RPBE at r2SCAN's lattice predicts that Au on Si's site next to N on Si's site in diamond cubic Si in Fd-3m (charge -1, Cs symmetry) has a mean distance from N to 3 Si neighbours (for the defect's N, 64-site cell, one k-point) of 1.862 Å.